Computed values

## amorphous Ga-Zn-O with Ga:Zn = 1:5, O atom (bonded to 4 Zn; 3.25 Å from the defect) at an O vacancy (charge 0; the missing O was bonded to 4 Zn; nearest metals Zn at 1.6 Å, Zn at 1.7 Å, Zn at 1.7 Å, Zn at 2.0 Å and Zn at 3.1 Å)
DFT-r2SCAN results
remark: such values missed their lab check; a learned potential made the glass
¹⁷O NMR quadrupolar coupling parameter C_Q: 2.64 MHz
quadrupolar asymmetry: 0.73

## amorphous In-Ga oxide (In:Ga = 1:2), O atom (bonded to 3 Ga; 3.17 Å from the defect) at interstitial H (charge +1; as a hydroxyl; nearest metals Ga at 2.5 Å, Ga at 2.6 Å, Ga at 2.8 Å, Ga at 2.9 Å and In at 3.1 Å)
DFT-r2SCAN results
remark: such values missed their lab check; a learned potential made the glass; includes a lasting rearrangement of the glass
¹⁷O NMR quadrupolar coupling parameter C_Q: 5.94 MHz
quadrupolar asymmetry: 0.50

## amorphous In-Zn-O with In:Zn = 1:5, O atom (bonded to 1 In and 3 Zn; 3.76 Å from the defect) at an O vacancy (charge 0; the missing O was bonded to 1 In and 3 Zn; nearest metals Zn at 1.7 Å, Zn at 1.9 Å, Zn at 2.0 Å, In at 2.6 Å and Zn at 3.1 Å)
DFT-r2SCAN results
remark: such values missed their lab check; a learned potential made the glass; it may ionize in a larger cell
¹⁷O NMR quadrupolar coupling parameter C_Q: -1.16 MHz
quadrupolar asymmetry: 0.85

## a-InGaZnO (In:Ga:Zn = 1:1:4), O atom (bonded to 1 In, 1 Ga and 2 Zn; 2.73 Å from the defect) at an O vacancy holding two H (charge +2; as one H on metal and a hydroxyl; the missing O was bonded to 1 In, 1 Ga and 2 Zn; nearest metals Ga at 1.9 Å, Zn at 2.0 Å, In at 2.6 Å, Ga at 3.3 Å and Zn at 3.5 Å)
LAK on r2SCAN geometries results
remark: such values missed their lab check; a learned potential made the glass; the structure isn't a minimum in HSE06
¹⁷O NMR quadrupolar coupling parameter C_Q: 1.84 MHz

## amorphous In-Ga-O with In:Ga = 1:1, O atom (bonded to 3 In and 1 Ga at 1.85 to 2.49 Å), quenched, defect-free, sample ID 5
r2SCAN with semicore states results
remark: such values missed their lab check; a learned potential made the glass
¹⁷O NMR quadrupolar coupling parameter C_Q: 3.74 MHz

## a-InGaZnO (In:Ga:Zn = 1:1:2), O atom (bonded to 1 In, 1 Ga and 1 Zn; 3.34 Å from the defect) at an O vacancy (charge 0; the missing O was bonded to 1 In, 1 Ga and 2 Zn; nearest metals Zn at 1.8 Å, In at 1.9 Å, Zn at 1.9 Å, Ga at 2.5 Å and Zn at 3.4 Å)
LAK on r2SCAN geometries results
remark: such values missed their lab check; a learned potential made the glass
¹⁷O NMR quadrupolar coupling parameter C_Q: 5.24 MHz

## a-InGaZnO (In:Ga:Zn = 4:2:3), O atom (bonded to 2 Ga and 2 Zn; 3.05 Å from the defect) at an O vacancy holding one H (charge -1; as H on metal; the missing O was bonded to 2 In and 2 Zn; nearest metals In at 1.7 Å, In at 2.1 Å, Zn at 2.3 Å, Zn at 2.3 Å and In at 3.2 Å)
HSE06 on r2SCAN geometries results
remark: such values missed their lab check; a learned potential made the glass; metals trap two of the electrons, and in HSE06 such forms are almost never as stable as charge +1; the sign means little, as η is near 1
¹⁷O NMR quadrupolar coupling parameter C_Q: -2.91 MHz

## amorphous In-Ga-Zn oxide (In:Ga:Zn = 2:3:1), O atom (bonded to 2 In and 1 Ga; 3.00 Å from the defect) at an O vacancy holding one H (charge +1; as H on metal; the missing O was bonded to 3 In; nearest metals In at 2.0 Å, In at 2.1 Å, In at 2.4 Å, Ga at 3.1 Å and Zn at 3.3 Å)
DFT-r2SCAN results
remark: such values missed their lab check; a learned potential made the glass
¹⁷O NMR quadrupolar coupling parameter C_Q: 6.37 MHz
quadrupolar asymmetry: 0.17

## a-InGaZnO (In:Ga:Zn = 3:2:1), O atom (bonded to 2 In and 1 Ga at 1.84 to 2.11 Å), quenched, defect-free, sample ID 5
r2SCAN with semicore states results
remark: such values missed their lab check; a learned potential made the glass
¹⁷O NMR quadrupolar coupling parameter C_Q: 5.15 MHz

## low-density amorphous structure of InGaZnO$_4$ at 5.24 grams per cubic centimetre, O atom (bonded to 2 In and 1 Ga; 3.48 Å from the defect) at interstitial H (charge -1; as a hydroxyl; nearest metals Zn at 2.6 Å, In at 2.7 Å, Ga at 3.4 Å, Ga at 3.5 Å and Zn at 3.6 Å)
LAK on r2SCAN geometries results
remark: such values missed their lab check; a learned potential made the glass; metals trap two of the electrons, and in HSE06 such forms are almost never as stable as charge +1; includes a lasting rearrangement of the glass
¹⁷O NMR quadrupolar coupling parameter C_Q: 3.42 MHz

## amorphous Ga-Zn-O with Ga:Zn = 1:2, O atom (bonded to 1 Ga and 2 Zn; 2.94 Å from the defect) at an O vacancy holding one H (charge +1; as H on metal; the missing O was bonded to 1 Ga and 3 Zn; nearest metals Ga at 1.7 Å, Zn at 2.2 Å, Zn at 2.3 Å, Zn at 2.6 Å and Zn at 3.4 Å)
HSE06 on r2SCAN geometries results
remark: such values missed their lab check; a learned potential made the glass
¹⁷O NMR quadrupolar coupling parameter C_Q: 4.76 MHz

## a-InGaZnO (In:Ga:Zn = 1:4:1), O atom (bonded to 1 In and 2 Ga; 2.55 Å from the defect) at an O vacancy holding one H (charge -1; as H on metal; the missing O was bonded to 3 Ga; nearest metals Ga at 1.6 Å, Ga at 1.7 Å, Ga at 2.1 Å, Ga at 3.4 Å and Ga at 3.5 Å)
DFT-r2SCAN results
remark: such values missed their lab check; a learned potential made the glass; metals trap two of the electrons, and in HSE06 such forms are almost never as stable as charge +1
¹⁷O NMR quadrupolar coupling parameter C_Q: 3.68 MHz
quadrupolar asymmetry: 0.84

## amorphous In-Ga-Zn oxide (In:Ga:Zn = 1:3:6), O atom (bonded to 1 Ga and 2 Zn; 3.12 Å from the defect) (the lower in coupling of 2 such) at interstitial H (charge -1; as H on metal; nearest metals Zn at 1.7 Å, Zn at 1.7 Å, Zn at 3.1 Å, Zn at 3.1 Å and Zn at 3.3 Å)
LAK on r2SCAN geometries results
remark: such values missed their lab check; a learned potential made the glass; usually not the lowest form at this charge
¹⁷O NMR quadrupolar coupling parameter C_Q: 3.56 MHz

## amorphous Ga-Zn oxide (Ga:Zn = 5:1), O atom (bonded to 3 Ga at 1.86 to 1.87 Å), defect-free, quenched sample 8
LAK on r2SCAN geometries results
remark: such values missed their lab check; a learned potential made the glass
¹⁷O NMR quadrupolar coupling parameter C_Q: 4.73 MHz

## amorphous Ga-Zn oxide (Ga:Zn = 2:1), O atom (bonded to 2 Ga and 1 Zn at 1.82 to 1.95 Å), defect-free, quenched sample 4
r2SCAN with semicore states results
remark: such values missed their lab check; a learned potential made the glass
¹⁷O NMR quadrupolar coupling parameter C_Q: 5.69 MHz

## amorphous In-Zn-O with In:Zn = 5:1, O atom (bonded to 3 In and 1 Zn at 1.97 to 2.28 Å), quenched, defect-free, sample ID 5
LAK on r2SCAN geometries results
remark: such values missed their lab check; a learned potential made the glass
¹⁷O NMR quadrupolar coupling parameter C_Q: 2.22 MHz

## amorphous In-Zn-O with In:Zn = 2:1, O atom (bonded to 2 In and 2 Zn at 2.02 to 2.13 Å), quenched, defect-free, sample ID 6
r2SCAN with semicore states results
remark: such values missed their lab check; a learned potential made the glass
¹⁷O NMR quadrupolar coupling parameter C_Q: -2.92 MHz

## a-InGaZnO (In:Ga:Zn = 3:1:1), O atom (bonded to 2 In and 1 Ga; 3.24 Å from the defect) at an O vacancy with one H 2.9 Å away (charge -1; as H on metal; the missing O was bonded to 2 In, 1 Ga and 1 Zn; the metals nearest to the vacant site are In at 1.4 Å, Ga at 1.7 Å, In at 2.5 Å, Zn at 2.5 Å and In at 3.6 Å)
DFT-r2SCAN results
remark: such values missed their lab check; a learned potential made the glass; metals trap two of the electrons, and in HSE06 such forms are almost never as stable as charge +1
¹⁷O NMR quadrupolar coupling parameter C_Q: 4.82 MHz
quadrupolar asymmetry: 0.70

## amorphous Ga-Zn-O with Ga:Zn = 1:1, O atom (bonded to 1 Ga and 2 Zn at 1.81 to 2.01 Å), quenched, defect-free, sample ID 4
LAK on r2SCAN geometries results
remark: such values missed their lab check; a learned potential made the glass
¹⁷O NMR quadrupolar coupling parameter C_Q: 4.68 MHz

## amorphous In-Ga oxide (In:Ga = 2:1), O atom (bonded to 1 In and 2 Ga; to 2 In and 1 Ga without the defect; 2.70 Å from the defect) at interstitial H (charge -1; as a hydroxyl; nearest metals In at 2.6 Å, In at 2.6 Å, Ga at 2.8 Å, Ga at 2.9 Å and In at 2.9 Å)
LAK on r2SCAN geometries results
remark: such values missed their lab check; a learned potential made the glass; it may ionize in a larger cell; metals trap two of the electrons, and in HSE06 such forms are almost never as stable as charge +1; includes a lasting rearrangement of the glass
¹⁷O NMR quadrupolar coupling parameter C_Q: 6.35 MHz

## amorphous In-Ga oxide (In:Ga = 3:1), O atom (bonded to 4 In at 2.08 to 2.40 Å), defect-free, quenched sample 7
LAK on r2SCAN geometries results
remark: such values missed their lab check; a learned potential made the glass
¹⁷O NMR quadrupolar coupling parameter C_Q: 2.34 MHz

## amorphous In-Zn-O with In:Zn = 1:1, O atom (bonded to 1 In and 3 Zn; to 1 In and 2 Zn without the defect; 3.36 Å from the defect) at an O vacancy with one H 3.6 Å away (charge -1; as H on metal; the missing O was bonded to 1 In and 3 Zn; the metals nearest to the vacant site are In at 2.0 Å, Zn at 2.1 Å, In at 2.4 Å, In at 2.6 Å and Zn at 3.1 Å)
LAK on r2SCAN geometries results
remark: such values missed their lab check; a learned potential made the glass; it may ionize in a larger cell; metals trap two of the electrons, and in HSE06 such forms are almost never as stable as charge +1; the sign means little, as η is near 1
¹⁷O NMR quadrupolar coupling parameter C_Q: 2.62 MHz

## amorphous Ga2O3, O atom (bonded to 3 Ga; 2.52 Å from the defect) at an O vacancy (charge +2; the missing O was bonded to 3 Ga; nearest metals Ga at 1.8 Å, Ga at 2.5 Å, Ga at 2.5 Å, Ga at 2.5 Å and Ga at 3.1 Å)
HSE06 on r2SCAN geometries results
remark: such values missed their lab check; a learned potential made the glass; includes a lasting rearrangement of the glass
¹⁷O NMR quadrupolar coupling parameter C_Q: 6.14 MHz

## amorphous In-Zn-O with In:Zn = 1:2, O atom (bonded to 2 In and 1 Zn; 3.24 Å from the defect) at an O vacancy (charge +2; the missing O was bonded to 2 In and 2 Zn; nearest metals Zn at 1.9 Å, In at 1.9 Å, Zn at 2.0 Å, In at 2.5 Å and Zn at 3.0 Å)
DFT-r2SCAN results
remark: such values missed their lab check; a learned potential made the glass
¹⁷O NMR quadrupolar coupling parameter C_Q: 3.93 MHz
quadrupolar asymmetry: 0.47